First-principles data

* indium gallium aluminum nitride (InGa3Al2N6) [No. 156], -1% biaxial strain in the (11-20) plane: PET-MAD-S 1.6 (machine-learned potential) volume 11.6 Å3/atom
* GeBiSbTe4 [C2/m], +1% biaxial strain in the (010) plane, other dimensions held: GGA-PBEsol (remark: doubtful: the average over energy may be far from the value at the Fermi level itself, and can even change the other way) electronic density of states near the Fermi level (within about 0.4 eV) 0.445 states/eV per atom
* Rh-Pt compound RhPt [No. 166], +0.8% biaxial strain in the (0001) plane: GGA-PBEsol volume 14.4 Å3/atom
* strontium cadmium arsenide (SrCd2As2) [No. 164]: r²SCAN lowest zone-center optical phonon frequency (negative if imaginary) 61.57 cm^-1
* zirconium tin selenide (ZrSnSe4), nanosheet, +2% uniaxial strain in its plane, at right angles to a shortest lattice vector, other dimensions held: GGA-PBEsol avg. NN distance r_NN 2.686 Å, geometric thickness (center to center of the outermost atoms) 3.167 Å, smallest first-neighbour distance of zirconium 2.676 Å, longest Zr–X distance (X = first-shell neighbor) 2.733 Å
* MgZnGe2O6 [No. 146], +1.5% biaxial strain in the (0001) plane: HSE06@PBE calculated bandgap energy 4.59 eV
* Nb2Zr3N5 [R-3m]: r²SCAN+rVV10+SOC electronic density of states near the Fermi level (within about 0.2 eV) 0.371 states/eV per atom
* Ge5Si3 [P3m1], -3.6% uniaxial strain along [0001], other dimensions held: PET-OMat-S (machine-learned potential) strain energy per atom 14.87 meV per atom, σ_uniaxial (tensile > 0) -5.986 GPa
* Hg6S5Te [No. 156]: Stillinger-Weber (force field) (remark: without LO-TO splitting) highest-frequency Γ mode without LO–TO splitting 345 cm^-1
* lutetium cobalt zirconium oxide (Lu2CoZrO6) [No. 225], on the lattice of La2CoZrO6: GGA-PBE calculated bandgap energy 0.00 eV
* TiNbMo2 [C2/m]: LDA electronic density of states near the Fermi level (within about 0.2 eV) 1.062 states/eV per atom, ⟨v_F⟩ 4.794 10⁵ m/s, modulus of rigidity (Hill average) 63.90 GPa, Young's modulus (Voigt–Reuss–Hill average) 174.9 GPa, isotropic Poisson ratio (VRH) 0.368, aggregate compressional wave velocity V_P 5.892 km s⁻¹
* scandium copper indium oxide (ScCu2InO4) [No. 164], +3% biaxial strain in the (0001) plane: optB88-vdW calculated bandgap energy 0.77 eV